Computed values

- intermetallic NbRh2Cu [Fm-3m]: GGA-PBEsol ΔHf -0.36 eV per atom
- Hf2ZrTiN4 [Pmm2]: GGA-PBEsol elastic-constant Debye temperature TD 604.0 K
- barium gold oxide (Ba2AuO3) [Immm]: GGA-PBEsol (remark: without LO-TO splitting) maximum zone-center phonon frequency (no LO-TO splitting) 502 1/cm
- Na2HgCl4 (sodium tetrachloromercurate) [Cmmm]: PET-OMAD-S+D3(BJ) (machine-learned potential) elastic-constant Debye temperature TD 189.2 K